DFT results

DD-r2SCANH with spin-orbit coupling predicts that MoNbCsO₆ in #46 has an excess of the least direct gap over the band gap by DD-r2SCANH of 0.14 eV.
DD-r2SCANH with spin-orbit coupling predicts that K₃NbO₈ in #121 has an excess of the least direct gap over the band gap by DD-r2SCANH of 0.15 eV.